ωB97M-V/SMD//B3LYP-D4 gives the aqueous cleavage of the B-N bond of B(OH)2-NHB(NH2)2 (a cluster model of boron nitride) by H3PO4 (extra explicit waters: 3, etchant: 1 M, mechanism: associative) (remark: this method missed its lab check) a ΔG‡(25 °C, largest rise from reactants or any earlier minimum) of 37.0 kJ mol⁻¹, a log10 of the per-bond transition state theory rate in s⁻¹ at 25 °C in 1 M etchant of 6.3 and a decimal logarithm of the second-order Eyring rate coefficient per bond in dm³ mol⁻¹ s⁻¹ at 25 °C and infinite dilution of 6.3.
rev-vdW-DF2 predicts that the reaction Ti(CH3)2(Cp)* → Ti(CH3)(Cp)* + CH3* on Si-terminated C49-TiSi2(021) (axes a < c < b) (remark: this method puts whole depositions too far uphill) has a ΔEr (each adsorbed species calculated separately) of -1.31 eV.
optB88-vdW//rev-vdW-DF2 predicts that the reaction IrCp(CO)2(g) + 1/2 CH3CH(CH3)OH(g) → Ir(s) + CpH(g) + 1/2 CH3C(CH2)OH(g) + 2 CO(g) (remark: this method missed its lab check, putting depositions too far uphill) has a ΔE_rxn (electronic) of 1.71 eV, a reaction free energy at 200 °C with each gas at 1 bar of 0.15 eV, a reaction free energy at 300 °C with each gas at 1 bar of -0.14 eV and a reaction free energy at 400 °C with each gas at 1 bar of -0.43 eV.
HSE06 ΔSCF on r²SCAN+rVV10 geometries gives a C atom (in C6H20HfLaN3O2; bonded to 3 H, N and La) of the adsorbed product of the step La-O-H* + Hf(NMe2)4 → La-O-Hf(NMe2)3* + HNMe2 (earlier: LaCp3 binds at O-H and loses Cp as CpH, then H2O replaces the grafted group's Cp with OH, releasing CpH (twice)) on α-cristobalite SiO2(101) surface with 4.9 single silanol groups per nm² (adsorbed at a surface density of 0.61 × 10¹⁴ per cm²) (remark: its lab check passed, but had no case like this; the product may have lower forms; less sure, as electrons probably drifted into a level that the hole pulls down) a C 1s binding energy (referenced to the vacuum level of the adsorbate-free surface, calibrated to one measured line) of 291.82 eV.
r²SCAN+rVV10 gives the reaction SiH2Cl2(g) → SiHCl2* + H* (dissociative adsorption) at neighbouring atoms of two dimers in one row (bare Si and bare Si) on clean Si(001)-2×1 (2.36 nm² cell) (remark: the path was followed in a higher electronic state) a zero-point correction to ΔE_rxn, from the separated reactants to the product of 0.02 eV.
r²SCAN on r²SCAN+rVV10 geometries gives one H2O molecule in amorphous SiOCN with 11% H (modelled as Si40O40N18C10H14) (at one cell's lowest site, centred 2.18 Å from the nearest atom of the undisturbed glass, closest contact O to H 2.04 Å) (remark: not checked against measurements; the glass is a bond-switching model; for the intact gas, which may also react with the glass) a binding energy of the dissolved species in the host (free gas as zero, negative if bound) of -0.52 eV.
PBEsol + Landauer transport gives interstitial C at the asymmetric 53° grain boundary (12 -10 -2 3)/(-4 -6 10 13) in hcp Ru (site ranked 117 of 123 from the most stable by a learned potential, 0.77 solute atoms per nm²) (remark: the same calculation in r2SCAN missed its lab check on pure metals' clean boundaries) a solute-induced increase in specific grain boundary resistance of 0.016 fΩ m², a specific resistance of 0.803 fΩ m², a mean backscattering probability for electrons from the (12 -10 -2 3) grain of 52.3 %, a mean backscattering probability for electrons from the (-4 -6 10 13) grain of 59.5 % and a Landauer conductance per unit area of 0.6960 ×10¹⁵ S/m².
LAK on r²SCAN geometries predicts that an O atom (bonded to 1 In and 2 Ga at 1.83 to 2.26 Å) in low-density a-InGaZnO4 (ρ = 5.24 g/cm³) (non-defective cell, melt-quench realization 6) (remark: such values missed their lab check; a learned potential made the glass) has a ¹⁷O NMR quadrupolar coupling parameter C_Q of 4.88 MHz.
PBE0-D3(BJ) gives the gas-phase reaction Ge(allyl)Cl3 → GeCl3 + allyl (remark: not checked against measurements) a bond dissociation enthalpy at 298 K of 247.4 kJ mol⁻¹ and a ΔS_rxn at 298 K and 1 bar of 169 J/(mol K).
r2SCAN meta-GGA predicts that Y2Au2In (P4/mbm) (structure optimized with r2SCAN) has a ballistic-limit conductance per cross-sectional area, current crossing the (001) plane of 0.626 ×10¹⁵ S/m², a ballistic-limit conductance per cross-sectional area, current crossing the (100) plane of 0.334 ×10¹⁵ S/m², a ballistic-limit conductance per cross-sectional area, current crossing the (110) plane of 0.322 ×10¹⁵ S/m², a ballistic-limit conductance per cross-sectional area, current crossing the (101) plane of 0.613 ×10¹⁵ S/m² and a ballistic-limit conductance per cross-sectional area, current crossing the (111) plane of 0.592 ×10¹⁵ S/m².
HSE06 + transition-state theory with a kT/h prefactor predicts that an N dangling bond (backed by two Si) near the interface of nitrided SiO2 on Si(001) (1.9 Å into the amorphous SiO2 from interface 2, total charge 0, reaction: N-H → bare N + H on a nearby anion) (remark: one path at one site in one model; not checked against measurements) has a log₁₀ of the forward reaction rate (s⁻¹) including zero-point energy at 125 °C of -24.9, a log₁₀ of the forward reaction rate (s⁻¹) including zero-point energy at 400 °C of -9.2, a log10(k_reverse [s⁻¹]) at 125 °C, incl. ZPE of 6.4 and a log10(k_reverse [s⁻¹]) at 400 °C, incl. ZPE of 9.3.
r²SCAN+rVV10 predicts that a single Mo adatom on Ta(110) with Sb in a quarter of its top layer (remark: not checked against measurements; the search for paths was incomplete; the adatom is metastable, as it's lower once it enters or rearranges the surface; it may sink or react before it hops; the adatom is partly embedded, or the surface buckles under it; the added element's arrangement is assumed) has a hopping barrier along the easiest diffusion direction of 1.228 eV and an Ea (exchange mechanism, adatom with surface atom) of 0.650 eV.
rev-vdW-DF2 + harmonic transition-state theory gives O diffusion away from the bulk at the Si-terminated Mo3Si(110) surface (adsorbate density 4.4 O nm⁻² (3/cell), subsurface-to-surface path of the weakest-bound atom between its lowest-energy sites, initial depth up to 2.15 Å, remaining adsorbates on the surface) (remark: not checked against measurements; a host atom moved far off its site; the saddle leads to a state with a displaced host atom) a log₁₀ k (T = 200 °C, k in s⁻¹) of 11.9, a log₁₀ k (T = 300 °C, k in s⁻¹) of 12.0 and a log₁₀ k (T = 400 °C, k in s⁻¹) of 12.2.
ωB97M-V/SMD//B3LYP-D4 with no outer waters predicts that [Ge(C2H4NO2)(OH)3] in water (trigonal bipyramidal, singlet, ligand bound by 1 O on N and 1 carbonyl O, protonated at amide N; ligand, in any protonation state: acetohydroxamate) has a Wiberg bond order from Ge to the ligand's O on N of 0.59, a Wiberg bond order from Ge to the ligand's carbonyl O of 0.37, a lowest Wiberg index between germanium and a hydroxo ligand of 0.69 and a Ge–OH Wiberg bond order (highest value) of 0.75.
rev-vdW-DF2 gives solid Rh(C8H12)(C7H7O) (C8H12 has SMILES CC1=C(C)C(C)=C1C, C7H7O has SMILES CC([O-])=C1C=CC=C1) (molecular crystal, space group P-1, 2 formula units per primitive cell, hypothetical packing copied from the Co analogue) (remark: this method missed its lab check on differences between like compounds; this functional's sublimation energies depend on the pseudopotentials) a static energy of sublimation ΔE_sub, phonons and molecular vibrations excluded of 110.4 kJ mol⁻¹, a ΔH_sub(298 K) estimated as ΔE_static − 2RT of 105.4 kJ mol⁻¹, an energy cost of breaking up the lattice into free molecules without geometry relaxation of 115.4 kJ mol⁻¹ and a monomer relaxation energy E(optimized) − E(crystal geometry) of -5.0 kJ mol⁻¹.
B2GP-PLYP-D3(BJ)//ωB97X-D3(BJ) predicts that the gas-phase dissociative electron attachment e⁻ + IrHCl → IrCl + H⁻ (remark: not checked against measurements) has a thermochemical threshold at 0 K of 2.31 eV.
HSE06-D3(BJ)//r²SCAN+rVV10 gives Hf(NO3)4 adsorbed on hydroxylated ZrO2(-111) in the monoclinic phase, with 4.5 bridging OH/nm² (1.33 nm² supercell) (remark: not checked against measurements; includes a rearrangement of the surface; the adsorbed molecule has a nearly broken bond) a molecular adsorption energy, E(surface + molecule) − E(surface) − E(molecule) of -3.84 eV.
r²SCAN+rVV10 gives a surface Al atom (bonded to 6 Ru and 4 Al, and to 2 C and Ru of the adsorbate; 0.1 Å below the adsorbate-free surface's top heavy atom) beside reacted tricarbonyl(2,3-dimethylbutadiene)ruthenium (split into C8H10O2Ru (on Al and Ru) and CO (on Ru)) on clean RuAl(110) (adsorbed at a surface density of 1.00 × 10¹⁴ per cm²) (remark: other products may be lower) a substrate–adsorbate bond distance d(Al–Ru) of 2.58 Å.
r²SCAN + Boltzmann transport with a constant mean free path predicts that SrIrP (P213) (r2SCAN structure) (remark: this method missed its lab check) has a Hall carrier concentration nH at 295 K (from the magnitude of the mean RH) of 0.644 ×10²² cm⁻³ and a μH(295 K) per nm of mean free path of 2.55 cm2/V·s.
r²SCAN molecular dynamics gives the recoil ejection of Mg from the surface of bare MgO(100) (kick along the outward normal to the Mg atom, which has 5 Mg-O bonds to the surface and lies 0.04 Å below the highest atom, 1.41 nm² cell at 0 K, one trajectory after a recoil of 12.64 eV) a ΔE_pot at 62.32 fs of 11.08 eV and a ΔE_pot at 86.32 fs of 11.67 eV.
ωB97M-V//ωB97X-D3(BJ) predicts that gaseous VOF (name: fluorooxovanadium) (remark: the singlet is spin-contaminated, so the true gap is probably about twice this) has a triplet-to-singlet electronic energy change of 0.41 eV.
ωB97X-D3(BJ) predicts that the gas-phase reaction Hf(CH3)2Cp2 + SiH(OSiH3)3 → Hf(Si(OSiH3)3)(CH3)Cp2 + CH4 (second reactant: a molecular model of a hydride; surface modeled: silica) has an entropy of activation at 298 K and 1 bar (singlet pathway, from separated reactants) of -220.7 J/(mol K) and a zero-point energy correction to the activation enthalpy from separated reactants (singlet pathway) of 9.7 kJ mol⁻¹.
ωB97M(2) with measured sublimation enthalpies and rev-vdW-DF2's formation energy of the solid gives the reaction of gaseous WCl6 with 5 SiH2Cl2(g) to give solid WSi2, 3 SiCl2(g) and 10 HCl(g) (remark: the same calculation in ωB97M-V missed its lab check) a reaction enthalpy at 298 K of 6.65 eV.
DFT (PBEsol) predicts that TiO2 in the rutile structure with Y on 1 of the Ti sites and Li on 1 of the interstitial sites in 8 formula units (lowest in energy of the arrangements tried, relaxed to σij = 0, P1 space group, indexed on the ideal rutile cell with a ≤ b) (remark: not checked against measurements; undoped rutile TiO2 comes out much too soft; includes local shifts around the defects) has a mean polar off-centring of titanium along the a axis of 0.045 Å, an avg. Ti polar shift ∥ b of 0.065 Å and a mean Ti polar displacement along the c axis of 0.020 Å.
ωB97M-V//ωB97X-D3(BJ) gives gaseous ClNO (name: nitrosyl chloride) a N(2p) character of the attached electron's orbital after anion fragmentation of 63 %, an O(2p) character of the attached electron's orbital after anion fragmentation of 36 % and a root-mean-square (RMS) radius of the attached electron's orbital in the fragmented anion of 1.1 Å.
r2SCAN meta-GGA gives a suspended (100)-oriented film, 1.24 nm in thickness, of CoSi2 (Fm-3m) (thickness 9 atomic layers, two Si-terminated surfaces, plus an ordered top-side N adlayer, areal density 7.1 at./nm²) a N height above the topmost atom of the film of 0.85 Å and a closest contact distance from adsorbed nitrogen to any silicon atom of 1.77 Å.
ωB97M-V/C-PCM//B3LYP-D4 gives the transformation of H2O plus GeH2(GeH3)2 into H2 plus GeH(OH)(GeH3)2 under aqueous conditions (1 M undissociated species in pure water, implicit solvent only) (remark: checked against only a few measurements) a ΔG_rxn at 25 °C of 5.1 kJ mol⁻¹.
r2SCAN meta-GGA predicts that interstitial H in amorphous Ga-Zn-O with an Ga/Zn atomic ratio of 1/2 (N = 156 atoms, sample 7) (remark: a learned potential made the glass; the activation energy is too high, to judge by measurements) has a migration energy for long-range transport measured from the global-minimum site, charge state +1 of 1.35 eV.
scalar-relativistic Hartree-Fock gives the fluorine–mercury neutral-atom pair in isolation (pair energy minus the sum of the isolated-atom energies, lowest state found) (remark: not checked against measurements) a two-body interaction energy at 0.6 Å separation of 611.2 eV, a two-body interaction energy at 0.7 Å separation of 355.8 eV, a two-body interaction energy at 0.8 Å separation of 215.5 eV, a two-body interaction energy at 0.9 Å separation of 133.5 eV, a two-body interaction energy at 1 Å separation of 83.61 eV and a two-body interaction energy at 1.1 Å separation of 52.54 eV.
r²SCAN+rVV10 with HSE06 band edges gives a N interstitial in AlSb (remark: a lower state may be missing) a max. stable charge state q of 1 e and a lowest value of q among the stable charge states of -3 e.
B2GP-PLYP-D3(BJ)//ωB97X-D3(BJ) gives the gas-phase electron-impact dissociative ionization e + TiCl2(NH3) → TiCl(NH3)⁺ + Cl + 2e (remark: not checked against measurements) a thermochemical threshold at 0 K of 11.00 eV.
r²SCAN+rVV10 gives Pca2₁ ZrO2 with 9.38% Ce on the cation sites (stress-free boundary conditions, one quasirandom Zr29Ce3O64 simulation cell, whole-cell polarization switching that swaps polar and spacer layers) (remark: this method missed its lab check; real films switch at far lower fields) an ideal coercive field from the steepest point of the switching energy profile, forward of 7.7 MV/cm and an intrinsic Ec from the steepest slope of the path (backward) of 7.2 MV/cm.